DFT results

TiN (titanium mononitride) [Fm-3m, #225], (332) slab, unreconstructed vicinal of Ti-terminated (111), edge termination second lowest in energy in PBEsol at midpoint chemical potentials, minimum coordination 2 (on Ti), Δn_N = −0.33 per period relative to crystal and terraces
functional: LDA on rescaled PBEsol geometries
remark: not checked against measurements
work function Φ: 4.38 eV
lab value: TiN (Fm-3m): work function = 4.7 eV